Calculated properties

compound & symmetry & case & method & remark & electron affinity [eV] & experiment \\
\hline
SrCaSn(110) & F-43m & 16.3 Å thick & SCAN & - & 2.72 & - \\
CsCl2 & I4/mmm & (100) surface, 9.4 Å film & r²SCAN & - & 4.13 & - \\
MgSiPAs(010) & Cc & 12.4 Å thick & GGA-PBEsol & - & 4.33 & - \\
InGa4P5(11-20) & R3m & 3.9 Å thick & DFT-LDA & - & 3.80 & - \\
CaMgP2Se6 & R3 & two-dimensional (2D) nanosheet, 1-layer-thick film & vdW-DF-cx & - & 3.79 & - \\
InGa2Al2N5 & I4mm & (110) surface, 6.4 Å film & DFT-LDA & - & 4.64 & - \\
LaCoN3(100) & P-1 & 12.1 Å thick & r²SCAN & - & 2.25 & - \\
PbSnSSe & Pm & two-dimensional (2D) nanosheet, 1-layer-thick film & r²SCAN & doubtful & 4.00 & - \\
TlInF3(010) & C2/m & 6.5 Å thick & GGA-PBEsol & - & 3.63 & - \\
Ba4CaF10 & I4/m & (100) surface, 9.5 Å film & HISS+SOC & - & 1.02 & - \\
Cr2Se2ClI & Pmm2 & two-dimensional (2D) nanosheet, 1-layer-thick film & DFT-LDA & doubtful & 6.17 & - \\
TiCl3 & C2/c & two-dimensional (2D) nanosheet, 2L & r2SCAN+D3(BJ) & - & 5.16 & - \\
RhAsS(110) & P213 & 8.1 Å thick & HSEsol & - & 4.33 & - \\
CrAlSe3 & P21/m & two-dimensional (2D) nanosheet, 1-layer-thick film & TASK & - & 5.11 & - \\
CsClF6(11-20) & R-3 & 3.9 Å thick & r2SCAN+SOC & - & 4.84 & - \\
RhAsTe(001) & P213 & 12.3 Å thick & vdW-DF-cx & - & 4.62 & - \\
TiO2 & Pnma & (001) surface, 4.5 Å film & HSEsol & - & 3.80 & TiO2 (rutile, P42/mnm): electron affinity 3.9 eV (approximate) \\
BaVSn2F8(010) & P-1 & 11.0 Å thick & GGA-PBEsol & - & 2.50 & - \\
Cs4RhO4 & I4/m & (100) surface, 4.3 Å film & GGA-PBEsol & not the ground state & 1.53 & - \\
CsYbI3(001) & Pnma & 8.3 Å thick & HSE12 & 4f levels left out & 1.76 & - \\
SiGe(010) & Fmmm & 14.3 Å film with H-terminated surfaces & HSE & - & 3.63 & - \\
AgAlS2(100) & Pna21 & 16.4 Å thick & HSE & - & 3.76 & - \\
CaBi2S4 & R-3m & sheet, 1 layer & rVV10 & - & 5.11 & - \\
Cs2AuMnBr6(100) & I4/mmm & 7.7 Å thick & HSE & - & 5.24 & - \\